wurtzite GaN [P6$_{3}$mc], N-site F, charge +1, spin 1/2, about Cs symmetry, nucleus: F with 3 Ga at 2.05 to 2.07 Å, part of the defect, 2.67 Å from the atom with the most spin by HSE06 (remark: this charge is never the stable one; in a test radical the isotropic part was over 25% off the all-electron value) -> smallest-magnitude principal value of the ¹⁹F hyperfine tensor 1447 MHz, middle-magnitude ¹⁹F HFC tensor principal component 1449 MHz, ¹⁹F principal hyperfine coupling constant (largest in magnitude) 1713 MHz, core-electron contribution A$_{1c}$ to the ¹⁹F Fermi contact term -23.7 MHz